{"formula": "Rb2H4SeSI2", "sg": "Pmm2", "xc": "HISS", "remark": "doubtful: it includes the strain energy of another functional's geometry", "excess enthalpy over a mechanical mixture of Pmma RbH2SeI and Pmma RbH2SI [meV per atom]": -0.290}